r2SCAN gives Al3 Mg1 Ni4 [P4/mmm] a density of states at the Fermi level of 0.44 per eV per atom.
r2SCAN predicts that Cu7Al3 [C2/m] has a density of states at the Fermi level of 0.25 per eV per atom.
r2SCAN gives Al8 Ge1 [I4/mmm] a density of states at the Fermi level of 0.37 per eV per atom.
r2SCAN predicts that Ta12P7 [P-6] has a density of states at the Fermi level of 0.31 per eV per atom.
r2SCAN gives Au7 Ca3 Ge4 [C2/m] a density of states at the Fermi level of 0.32 per eV per atom.
r2SCAN gives Cu1 Mn3 Ni12 [P4/mmm] a density of states at the Fermi level of 0.63 per eV per atom.
r2SCAN predicts that La2Pt4Al3Ge [P-4m2] has a density of states at the Fermi level of 0.53 per eV per atom.
r2SCAN+rVV10 predicts that Y4IrTe2S [P2/m] has a density of states at the Fermi level of 0.57 per eV per atom.
r2SCAN gives CaLa2Ni4In2 [C2/m] a density of states at the Fermi level of 0.69 per eV per atom.
r2SCAN gives La2Cu2Ga [Immm] a density of states at the Fermi level of 0.95 per eV per atom.
r2SCAN gives Sr2IrPt3Si4 [P-4m2] a density of states at the Fermi level of 0.35 per eV per atom.
r2SCAN gives Ag2 Sr2 Zn15 [R3̄m] a density of states at the Fermi level of 0.32 per eV per atom.
r2SCAN+rVV10 predicts that Mo2 S2 Se1 Te1 [P3m1] has a density of states at the Fermi level of 0.068 per eV per atom.
r2SCAN predicts that In4 Mg1 Pd2 Y1 [Amm2] has a density of states at the Fermi level of 0.36 per eV per atom.
r2SCAN gives Cu2 P1 Se3 [Imm2] a density of states at the Fermi level of 0.26 per eV per atom.
r2SCAN predicts that Ba1 In2 Pd1 Sn1 [I4mm] has a density of states at the Fermi level of 0.41 per eV per atom.
r2SCAN predicts that LuCoC2 [Amm2] has a density of states at the Fermi level of 0.38 per eV per atom.
r2SCAN predicts that Cu1 Ni3 Si6 [R3̄m] has a density of states at the Fermi level of 0.16 per eV per atom.
r2SCAN+rVV10 predicts that Cs1 Ir2 Sb2 [I4/mmm] has a density of states at the Fermi level of 0.29 per eV per atom.
r2SCAN gives Sc3IrAu2 [P4/mmm] a density of states at the Fermi level of 0.60 per eV per atom.
r2SCAN predicts that Al1 Cu1 Ga2 La1 [I4̄m2] has a density of states at the Fermi level of 0.27 per eV per atom.
r2SCAN predicts that Ge1 La2 Si1 [Amm2] has a density of states at the Fermi level of 0.50 per eV per atom.
r2SCAN gives Sr2MnZn2As2O2 [I4/mmm] a density of states at the Fermi level of 0.064 per eV per atom.
r2SCAN gives Pd3 Sn1 Sr4 [Pmm2] a density of states at the Fermi level of 0.54 per eV per atom.
r2SCAN+U predicts that Co1 O8 Tc2 Tl1 [C2/m] has a density of states at the Fermi level of 0.24 per eV per atom.
r2SCAN gives YCoZn2 [Cmcm] a density of states at the Fermi level of 0.46 per eV per atom.
r2SCAN gives Ta4NbSn2 [R-3m] a density of states at the Fermi level of 0.65 per eV per atom.
r2SCAN predicts that AgGa3Al6 [Cmc21] has a density of states at the Fermi level of 0.34 per eV per atom.
r2SCAN predicts that Al4 La1 Pd6 [P6̄m2] has a density of states at the Fermi level of 0.49 per eV per atom.
r2SCAN gives Bi1 Cu6 S6 [Cm] a density of states at the Fermi level of 0.59 per eV per atom.
r2SCAN predicts that Au6 Mg1 Zn5 [Cmmm] has a density of states at the Fermi level of 0.23 per eV per atom.
r2SCAN+U predicts that Ce2 O10 U3 [P1̄] has a density of states at the Fermi level of 0.43 per eV per atom.